Formula  Symmetry  Functional  Result
Al2InN3  P-3m1  HSE06  theoretical band gap 3.83 eV
NbW4C5  Amm2  r²SCAN+SOC  formation energy -0.21 eV per atom